formula & system & theory & remark & result \\
\hline
adsorbate-free Rh(111) surface & ordered monolayer of the sulfonic acid C8H18O3S (R-SO3H → RSO3* + ½ H2, R = octyl) & optB88-vdW on rev-vdW-DF2 geometries & this kind of calculation missed its lab check & coverage Γ of lowest E per molecule (tested at 3.22, 4.02 and 4.6) 4.60 molecules/nm² \\
adsorbate-free rutile-type SnO$_2$(110) & ordered monolayer of the carboxylic acid C7HF5O2 (R-COOH → RCOO* + H*, R = pentafluorophenyl, H* on a surface anion) & BEEF-vdW on rev-vdW-DF2 geometries & this kind of calculation missed its lab check; sensitive to the slab's thickness & coverage Γ of lowest E per molecule (tested at 1.86, 2.33 and 3.11) 1.86 molecules/nm² \\
clean GaN(10-10) & ordered monolayer of the thiol C12H10S (R-SH → RS* + H*, R = biphenyl-4-yl, H* on a surface anion) & r2SCAN+rVV10 on rev-vdW-DF2 geometries & this kind of calculation missed its lab check & coverage Γ of lowest E per molecule (tested at 2.43, 3.04 and 4.06) 2.43 molecules/nm² \\
unpassivated (0001) face of hexagonal La$_2$O$_3$ & ordered monolayer of the sulfonic acid C4H10O3S (R-SO3H → RSO3* + H*, R = butyl, H* on a surface anion) & optB88-vdW on rev-vdW-DF2 geometries & this kind of calculation missed its lab check; at one density or more, includes a rearrangement of the surface & coverage Γ of lowest E per molecule (tested at 2.99, 3.74 and 4.99) 2.99 molecules/nm² \\
hydroxylated monoclinic ZrO2(-111), with 4.5 bridging OH per nm² & ordered monolayer of the silanetriol C4H12O3Si (O-H* + R-Si(OH)3 → O-Si(OH)2R* + H2O, R = butyl) & BEEF-vdW on rev-vdW-DF2 geometries & this kind of calculation missed its lab check; the silanes aren't cross-linked; at one density or more, includes a rearrangement of the surface; at one density or more, protons moved, so the layer isn't quite the equation's product & surface density that minimises the energy per molecule, of the two values 2.25 and 4.51 2.25 molecules/nm² \\
bare tetragonal SrTiO3(001), SrO-ended & ordered monolayer of the sulfonic acid C8H18O3S (R-SO3H → RSO3* + H*, R = octyl, H* on a surface anion) & rev-vdW-DF2 & this kind of calculation missed its lab check & coverage Γ of lowest E per molecule (tested at 2.2, 3.3 and 4.95) 2.20 molecules/nm² \\